We ran LAK on r²SCAN geometries on an H atom (of a hydroxyl; nearest O at 0.970 and 2.41 Å; its O has Zn at 2.03 Å (which has 4 O), Zn at 2.07 Å (5 O), In at 2.35 Å (6 O)) at interstitial H (charge +1; as a hydroxyl; nearest metals In at 2.5 Å, Zn at 2.5 Å, Zn at 2.5 Å, Ga at 2.8 Å and Zn at 3.1 Å) in amorphous InGaZnO4 (a-InGaZnO4) (remark: such values missed their lab check, which had only other elements; a learned potential made the glass) and found that its ²H C_Q is 0.289 MHz and its quadrupolar asymmetry parameter η_Q is 0.02.

We ran r2SCAN on an H atom (neighbours Zn at 1.55 Å (which has 3 O); nearest O at 2.56 and 2.77 Å) at interstitial H (charge -1; as H on metal; nearest metals Zn at 1.6 Å, Ga at 2.9 Å, Zn at 3.0 Å, Zn at 3.2 Å and Ga at 3.4 Å) in amorphous Ga-Zn-O with Ga:Zn = 1:2 (remark: such values missed their lab check, which had only other elements; a learned potential made the glass; usually not the lowest form at this charge) and found that its ²H C_Q is 0.071 MHz and its quadrupolar asymmetry parameter η_Q is 0.01.